Crystal & Case & Theory & Remark & Preferred charge state for Fermi level at VBM (β-Ga$_2$O$_3$) [e] & Equilibrium charge state for E$_F$ at E$_C$ of β-Ga$_2$O$_3$ [e] \\
\hline
W on Ga's site near the interface of amorphous Al2O3 on β-Ga2O3(-201) & β-Ga$_2$O$_3$, d = 2.3 Å from interface 1 & r2SCAN & one site in one model; shallow levels aren't counted & 3 & 1 \\
single O vacancy in the near-interface region of an amorphous SiO$_2$/(-201)-oriented β-Ga$_2$O$_3$ structure & distance to interface 2 = 4.2 Å, in a-SiO$_2$, Si coordination number 2 & r2SCAN & one site in one model; shallow levels aren't counted & 2 & 0.00 \\